Calculated properties

With HSE, we obtain for the Hf_Al–V_O pair in rhombohedral LAO (R-3c, #167) (remark: shallow levels aren't counted) a highest stable charge of 3 e and a lowest stable charge of -1 e.
Calculations on In3IrMg3Pt2 (P-62m, #189) with r²SCAN yield a quadrupole coupling size (Ir) of 399 MHz, a highest NQR line (Ir) of 200 MHz, a field gradient Vzz (Pt) of 5.86 ×10²¹ V/m² and a field gradient's asymmetry (Pt) of 0.00.